Computed values

We ran r2SCAN+D3(BJ) on CsIrS2 (11-20) (space group P63/mmc) (9.4 Å slab) and found that its surface energy σ is 0.9 J/m2. When the high-pressure uranium(VI) oxide (100) surface (7.8 Å slab) is calculated with HSE06, the surface energy σ is 0.5 J/m2. We ran TM on the (11-20) surface of BaMgCu2 (space group R-3m) (6.8 Å film) (remark: doubtful: it includes the strain energy of another functional's geometry) and found that its surface energy σ is 0.9 J/m2. We ran mBEEF on the (11-20) surface of LaIrGe (space group P63/mmc) (8.5 Å film) (remark: doubtful: it includes the strain energy of another functional's geometry) and found that its surface energy σ is 1.2 J/m2. We ran HSE03+SOC on the BaPt$_2$Al$_2$ (100) surface (space group P4/nmm) (4.4 Å slab) (remark: doubtful: it includes the strain energy of another functional's geometry) and found that its surface energy σ is 0.8 J/m2. We ran LDA on the (110) surface of InSn2Sb (space group I-42d) (4.6 Å film) (remark: doubtful: it includes the strain energy of another functional's geometry) and found that its surface energy σ is 0.6 J/m2. When the LaNiRuGe$_2$ (100) surface (space group I$\bar{4}$m2) (6.1 Å slab) is calculated with LDA (remark: doubtful: it includes the strain energy of another functional's geometry), the surface energy σ is 1.7 J/m2. When the (10-10) surface of NiAs-type BaO (space group P63/mmc) (13.0 Å film) is calculated with SevenNet-0+D3(BJ) (machine-learned potential), the surface energy σ is 0.7 J/m2.